First-principles data

When the etch step (*O)2SiF(OH) + H2O(g) → (*O)SiF(OH)2 + *OH (H2O breaking the Si-O back bond) on SiO2(0001) (α-quartz) with a surface hydroxyl density of 9.7 nm⁻² in the form of geminal silanols (in-plane supercell area: 1.44 nm2) is calculated with r2SCAN+rVV10, the silicon-oxygen distance in the transition-state geometry, for the bond that forms is 1.81 Å, the oxygen-hydrogen distance in the transition-state geometry, for the bond that forms is 1.30 Å, the r(O-H) at the TS, bond broken is 1.15 Å, the r(Si-O) at the TS, bond broken is 1.90 Å and the lower bound on the magnitude of the transition-state imaginary frequency is 872 cm^-1.